Calculations on monoclinic sodium octafluorotantalate (C2/c, no. 15) (under biaxial strain of -1% in the (100) plane) with B1WC yield a computed bandgap energy of 6.82 eV.
Calculations on orthorhombic TiNiPt2AlGa (Pmm2, no. 25) (100% unlike-species pairs, Pmm2 ordering) with r2SCAN yield a cell volume per atom of 14.2 A^3/atom.
With GAM, we obtain for KIrSe2 (P-3m1) a computed bandgap energy of 0.98 eV.
Calculations on tetragonal Ti4O5 (I4/m, no. 87) with MS0 yield a density of states within about 0.2 eV of the Fermi energy of 0.411 states/eV per atom.
With PET-OMat-S (machine-learned potential), we obtain for LaPtO4 (P-1) a lowest zone-center optical phonon frequency (negative if imaginary) of 25.30 cm-1.
With CHGNet 0.3.0+D3(BJ) (machine-learned potential), we obtain for tetragonal CsRbReO4 (I-4, no. 82) a lowest zone-center optical phonon frequency (negative if imaginary) of -27.45 cm-1.
Calculations on orthorhombic Li2BaPH (Cmcm, no. 63) with PBEsol yield a harmonic average of the effective mass of holes over crystal directions of 0.392 m0.
Calculations on trigonal Pb4Zn2Se5Te (P-3m1, no. 164) with HSE06 yield an elastic tensor component C11 of 66.03 GPa, an elastic tensor component C12 of 56.87 GPa, an elastic tensor component C13 of 40.79 GPa, an elastic tensor component C33 of 90.43 GPa and an elastic tensor component C44 of 21.72 GPa.